First-principles data

| Crystal | System | Functional | Remark | Result |
|---|---|---|---|---|
| the reaction Ir(cod)(Cp)* + O* → Ir(cyclo[CCHCHCHCH])(cod)* + OH* on Ir(111) precovered with 7.4 O per nm² | 1.61 nm² cell, cod: 1,5-cyclooctadiene | harmonic transition-state theory on r²SCAN+rVV10//rev-vdW-DF2 | the same calculation in rev-vdW-DF2 missed its lab check on clean surfaces' barriers; a lower path, on which other bonds change too, may exist; may be too fast, as any rise to the separated fragments isn't counted | log10 of the forward rate constant in s⁻¹ (200 °C, per site at unit coverages) 5.6; log10 of the forward rate constant in s⁻¹ (300 °C, per site at unit coverages) 6.9; log10 of the forward rate constant in s⁻¹ (400 °C, per site at unit coverages) 7.9 |
| elementary step Rh(CH2CHCH)* + * → Rh* + CH2CHCH* on Rh(100) | - | harmonic transition-state theory on RPBE//rev-vdW-DF2 | - | log10 of the forward rate constant in s⁻¹ (200 °C) 8.9; log10 of the forward rate constant in s⁻¹ (300 °C) 9.6; log10 of the forward rate constant in s⁻¹ (400 °C) 10.1; log10 of the backward rate constant in s⁻¹ (300 °C, per site at unit coverages) 9.9 |
| the reaction H2O* + O* → 2 OH* on Al-terminated NiAl(100) | - | harmonic transition-state theory on optB88-vdW//rev-vdW-DF2 | the same calculation in rev-vdW-DF2 missed its lab check on barriers; no saddle, as the path falls straight to the products | log10 of the forward rate constant in s⁻¹ (200 °C, per site at unit coverages) 12.4; log10 of the forward rate constant in s⁻¹ (300 °C, per site at unit coverages) 12.5; log10 of the forward rate constant in s⁻¹ (400 °C, per site at unit coverages) 12.6; log10 of the backward rate constant in s⁻¹ (300 °C, per site at unit coverages) 3.7 |
| the reaction Mo((CH3)3CN)2(N(CH3)2)2* → Mo((CH3)3CN)2(N(CH3)2)* + N(CH3)2* on Mo(321) precovered with 1.8 (CH3)3CN per nm² | 1.67 nm² cell | harmonic transition-state theory on optB88-vdW//rev-vdW-DF2 | the same calculation in rev-vdW-DF2 missed its lab check on clean surfaces' barriers; it may split as it lands; may be too fast, as any rise to the separated fragments isn't counted | log10 of the forward rate constant in s⁻¹ (200 °C) 7.3; log10 of the forward rate constant in s⁻¹ (300 °C) 8.1; log10 of the forward rate constant in s⁻¹ (400 °C) 8.6 |
| dissociation of adsorbed MoOBr3 into MoOBr2* and Br* on Si-terminated Mo5Si3(110) | - | harmonic transition-state theory on r²SCAN+rVV10//rev-vdW-DF2 | the same calculation in rev-vdW-DF2 missed its lab check on barriers; the barrier may be too low, as DFT didn't follow the whole path | log10 of the forward rate constant in s⁻¹ (200 °C) 9.9; log10 of the forward rate constant in s⁻¹ (300 °C) 10.3; log10 of the forward rate constant in s⁻¹ (400 °C) 10.6; log10 of the backward rate constant in s⁻¹ (300 °C, per site at unit coverages) 2.2 |
| MoO2Br2(a) → MoO2Br(a) + Br(a) on Si-terminated Mo3Si(110) predosed to a coverage of 11.8 O atoms/nm² | surface cell area 1.35 nm² | harmonic transition-state theory on RPBE//rev-vdW-DF2 | the surface itself rearranges; the layer rearranges into a higher form than its reference, and a lower one may exist; the layer has a lower arrangement that the search missed; the saddle has no imaginary mode on a rigid slab; the reactant is unbound in this method, so this means little | log10 of the forward rate constant in s⁻¹ (200 °C) 8.6; log10 of the forward rate constant in s⁻¹ (300 °C) 9.3; log10 of the forward rate constant in s⁻¹ (400 °C) 9.8 |
| reaction Ru(MeCp)2* → Ru(MeCp)* + (MeCp)* on Ru(0001) precovered with 7.5 NH per nm² | surface cell area 1.59 nm² | harmonic transition-state theory on optB88-vdW//rev-vdW-DF2 | the same calculation in rev-vdW-DF2 missed its lab check on clean surfaces' barriers; the layer has a lower arrangement that the search missed; DFT didn't follow the whole path; may be too fast, as any rise to the separated fragments isn't counted | log10 of the forward rate constant in s⁻¹ (200 °C) -8.6; log10 of the forward rate constant in s⁻¹ (300 °C) -4.8; log10 of the forward rate constant in s⁻¹ (400 °C) -2.1; log10 of the reaction probability per collision from the gas (300 °C, if the layer doesn't block it) -12.5 |
| CHNC(CH3)NCH* dissociation to CHNC(CH3)NC* + H* on the RuAl(110) surface exposing both Al and Ru | - | harmonic transition-state theory on optB88-vdW//rev-vdW-DF2 | the same calculation in rev-vdW-DF2 missed its lab check on barriers | log10 of the forward rate constant in s⁻¹ (200 °C) 10.7; log10 of the forward rate constant in s⁻¹ (300 °C) 11.2; log10 of the forward rate constant in s⁻¹ (400 °C) 11.5; log10 of the backward rate constant in s⁻¹ (300 °C, per site at unit coverages) 4.7 |
| the reaction MoH2* → MoH* + H* on Mo/Si-terminated tetragonal MoSi2(110) | - | harmonic transition-state theory on rev-vdW-DF2 | this method missed its lab check on barriers | log10 of the forward rate constant in s⁻¹ (200 °C) 3.4; log10 of the forward rate constant in s⁻¹ (300 °C) 5.2; log10 of the forward rate constant in s⁻¹ (400 °C) 6.4; log10 of the backward rate constant in s⁻¹ (300 °C, per site at unit coverages) 11.2 |
| reaction HfCp2(NH)* + H* → HfCp(NH)* + CpH* on Hf/N-terminated HfN(100) | - | harmonic transition-state theory on RPBE//rev-vdW-DF2 | an adsorbate's ring lies on the surface, and has nearly left its metal; the saddle is only one stage's, and another may be higher; the barrier may be far too high, as the path may not begin at the reactant's lowest pose; DFT didn't follow the whole path | log10 of the forward rate constant in s⁻¹ (200 °C, per site at unit coverages) -6.7; log10 of the forward rate constant in s⁻¹ (300 °C, per site at unit coverages) -3.3; log10 of the forward rate constant in s⁻¹ (400 °C, per site at unit coverages) -0.9 |
| the reaction Al(Me-amd)I* → Al(Me-amd)* + I* on Al-terminated Ni2Al3(10-11) | Me-amd: N,N'-dimethylacetamidinate | harmonic transition-state theory on optB88-vdW//rev-vdW-DF2 | the same calculation in rev-vdW-DF2 missed its lab check on barriers | log10 of the forward rate constant in s⁻¹ (200 °C) 7.8; log10 of the forward rate constant in s⁻¹ (300 °C) 8.7; log10 of the forward rate constant in s⁻¹ (400 °C) 9.3; log10 of the backward rate constant in s⁻¹ (300 °C, per site at unit coverages) 9.1 |
| SiF4* → SiF3* + F* on the Si/Ti-terminated C54-TiSi2(131) surface (lattice parameters a < b < c) | - | harmonic transition-state theory on r²SCAN+rVV10//rev-vdW-DF2 | the same calculation in rev-vdW-DF2 missed its lab check on barriers; DFT didn't follow the whole path | log10 of the forward rate constant in s⁻¹ (200 °C) 10.2; log10 of the forward rate constant in s⁻¹ (300 °C) 10.6; log10 of the forward rate constant in s⁻¹ (400 °C) 10.8; log10 of the backward rate constant in s⁻¹ (300 °C, per site at unit coverages) -1.6; log10 of the reaction probability per collision from the gas (300 °C) -0.1 |